Simulation summary

crystal & space group & case & functional & remark & surface energy [J/m²] \\
\hline
Dy3Se4(110) & I-43d & - & r2SCAN+rVV10 & - & 0.75 \\
YMoO3(100) & Pnma & - & r2SCAN+U & - & 1.65 \\
RbTlS4(001) & P4/nbm & - & r2SCAN+rVV10 & perhaps lowered by a distortion & 0.31 \\
Sr3Au4Al4 & I-43m & (100) surface & DFT-PBEsol & - & 1.01 \\
TiMoPd6 & Pmm2 & (100) surface & DFT-r2SCAN & - & 1.82 \\
Sr3MnN3 & P63/m & (0001) surface & DFT-r2SCAN & - & 0.67 \\
RbScO2(0001) & P63/mmc & - & DFT-r2SCAN & - & 0.64 \\
Sc4SiTe3(121) & P2/c & - & DFT-r2SCAN & - & 0.54 \\